Simulation summary

double hexagonal close-packed lanthanum, (0001) slab, film 9.1 angstroms in thickness
functional: PBE
E_surf: 0.71 J m-2

TiSi [Cmmm], (010) surface, 4.2 Å film
functional: PBE
E_surf: 1.03 J m-2